[r²SCAN+D3(BJ)] Mg₂SnGeO₆ [No. 12] (remark: doubtful: the cell and its end members may not have kept one structure): mixing energy relative to MgGeO₃ and MgSnO₃ in the Cmcm structure = 13.22 meV atom⁻¹